Calculated properties

TiCrCl6 (space group R3) by rev-vdW-DF2 => cell length a 6.084 Å, c 17.17 Å, theoretical density 2.830 g/cm^3, average nearest-neighbor distance 2.370 Å, average layer-to-layer distance 5.722 Å
rhombohedral GaAlSb2 (space group R3m, #160), Zn incorporated on the Ga sublattice, 1 in every 7 substituted by PET-OMat-S (machine-learned potential) => energy of substitution 0.3 eV
trigonal Si3GeO8 (space group P3m1, #156) by DFT (PBE) (remark: doubtful: the cell and its end members may not have kept one structure) => energy of mixing ΔE_mix (reference states: SiO2 and GeO2, both in space group P63/mmc) 12.14 meV atom⁻¹
delafossite PdCoO2, (11-20) facet, slab thickness = 4.3 Å by DFT (PBE) => surface energy σ 1.5 J m⁻²
MgAgAs-type LuAuSn, (110) facet, slab thickness = 9.4 Å by PET-OMAD-S (machine-learned potential) => surface energy σ 1.2 J m⁻²
tetragonal Sc2Ni2Sn (space group P4/mbm, #127) by r2SCAN meta-GGA => electronic density of states near the Fermi level (within about 0.2 eV) 0.609 states/eV per atom
orthorhombic ThRu2B2 (space group Fddd, #70), (001) facet, slab thickness = 7.5 Å by r2SCAN meta-GGA => electronic density of states near the Fermi level (within about 0.2 eV) 0.551 states/eV per atom
rhombohedral MnFeP2Te6 (space group R3, #146), sheet, 1-layer by rVV10 => magnetization M 0.3 μ_B/atom